Formula & Symmetry & Case & Method & Remark & Highest phonon wavenumber at q = 0 (without LO–TO splitting) [cm⁻¹] \\
\hline
ScZnIn2 & P4/mmm, No. 123 & - & optB86b-vdW & without LO-TO splitting & 228 \\
ordered Ba0.5Sr0.5In0.25Ga0.75Al & I4mm, No. 107 & +3% [110]/[001] shear strain & DFT (r2SCAN) & without LO-TO splitting & 267 \\
LuAlNb2O8 & Cm & - & SevenNet-l3i5 (machine-learned potential) & without LO-TO splitting & 892 \\
YPd2Al3 & P6/mmm, No. 191 & under biaxial strain of +3% in the (10-10) plane & PET-OMat-S (machine-learned potential) & without LO-TO splitting & 429 \\
Li2NbAsO6 & R-3 & - & DFT (r2SCAN) & without LO-TO splitting & 871 \\
Ba4MgIn & P4/mmm, No. 123 & - & SevenNet-0 (machine-learned potential) & without LO-TO splitting & 150 \\
CdSiN2 & I-42d, No. 122 & P = 10 GPa & DFT (r2SCAN) & without LO-TO splitting & 969 \\
ordered Zn0.5Hg0.5Se0.25Te0.75 & P3m1, No. 156 & under biaxial strain of -1.6% in the (10-10) plane & DFT (r2SCAN) & without LO-TO splitting & 191 \\